ordered W<sub>0.25</sub>Mo<sub>0.75</sub>C (#187), P<sub>C</sub> (next to 6 Mo), 1 in 12; DFT-PBEsol; energy of substitution 0.37 eV
GeSi<sub>2</sub>N<sub>4</sub> (#122), B<sub>Ge</sub>, 1 in 4; MACE-MPA-0 (machine-learned potential); energy of substitution -0.09 eV
Ca<sub>6</sub>As<sub>2</sub>Cl<sub>3</sub>Br<sub>3</sub> (#115), I<sub>Cl</sub> (site 2 of 2), 1 in 6; SevenNet-l3i5 (machine-learned potential); energy of substitution 1.19 eV
α-WSi<sub>2</sub>, Al<sub>Si</sub>, 1 in 18; DFT (LDA); energy of substitution 0.21 eV
NaCl-type SrS, N<sub>S</sub>, 1 in 27; DFT-r2SCAN (remark: doubtful); energy of substitution 5.43 eV
ordered Sn<sub>0.5</sub>Si<sub>0.5</sub>O<sub>2</sub> (#65), In<sub>Si</sub>, 1 in 4; MACE-MPA-0 (machine-learned potential); energy of substitution 3.72 eV
Hf<sub>2</sub>ZrS<sub>5</sub>Se (#156), Sb<sub>Se</sub>, 1 in 4; PET-OMat-S+D3(BJ) (machine-learned potential); energy of substitution 2.46 eV
zinc-blende GaSb (F-43m), Pb substituting for Ga, 1 in 16; DFT-PBE (remark: doubtful); energy of substitution 1.09 eV